{"formula": "a-HfO2 with a surface OH coverage of 6.7 per nm²", "case": "reaction [C4H9S]* + HfCpCl3 → Cl* + [C4H9S]Hf(C5H5)Cl2 (HfCpCl3 = trichloro(cyclopentadienyl)hafnium) at a full inhibitor layer of butanethiol (bound by BuSH + OH* → C4H9S* + H2O; 3.3 per nm²), 1.19 nm² slab cell, gas phase at 10 Pa", "xc": "transition-state theory on optB88-vdW//r2SCAN+rVV10", "remark": "not checked against measurements; from a constrained structure, not a true saddle; in the adsorbed product the ligand only bridges to the surface; one patch of a glass that a learned potential made; the constraint may raise the top; the products lie above the transition state; with estimated vibrations", "log10 of the reverse rate constant in s⁻¹ (250 °C)": 9.6}
{"formula": "bare Mo(110)", "case": "reaction MoO2Cl2 → MoO2Cl2* (between the inhibitors) at a full inhibitor layer of hexanethiol (bound by HexSH → C6H13S* + ½ H2; 5.9 per nm²), 1.54 nm² cell, gas at 10 Pa", "xc": "transition-state theory on optB88-vdW//r2SCAN+rVV10", "remark": "not checked against measurements; from a constrained structure, not a true saddle; other bonds change too; the inhibitors move aside, over an unknown barrier; the top may be a constrained point on the way into the layer; with estimated vibrations", "log10 of the reverse rate constant in s⁻¹ (400 °C)": -14.4}
{"formula": "bare Ru(0001) surface", "case": "reaction C2H5S2* → C2H4 + HS* + S* at a full inhibitor layer of 1,2-ethanedithiol (bound by ethanedithiol → C2H5S2* + ½ H2; 3.2 per nm²), in-plane cell area 1.57 nm²", "xc": "transition-state theory on optB88-vdW//r2SCAN+rVV10", "remark": "r2SCAN+rVV10 missed its lab check on layers' densities and losses; other bonds change too; the products may lie far above their lowest places; with estimated vibrations", "log10 of the reverse rate constant in s⁻¹ (250 °C)": -3.1}
{"formula": "a-Al2O3 with a surface OH coverage of 7.2 per nm²", "case": "reaction O-H* + MoO2(acac)2 → O-MoO2(acac)* + Hacac (MoO2(acac)2 = bis(acetylacetonato)dioxomolybdenum) at a full inhibitor layer of bis(dimethylamino)dimethylsilane (bound by SiMe2(NMe2)2 + H* → SiC4H12N* + C2H7N; 1.8 per nm²), 1.11 nm² slab cell, gas phase at 10 Pa", "xc": "transition-state theory on HSE06-D3(BJ)//r2SCAN+rVV10", "remark": "not checked against measurements; a higher saddle may lie on the way; an unconfirmed saddle; one patch of a glass that a learned potential made; the slab has a lower form; with estimated vibrations", "log10 of the reverse rate constant in s⁻¹ (250 °C)": -2.7, "log10 of the reaction probability per collision (250 °C)": -9.3}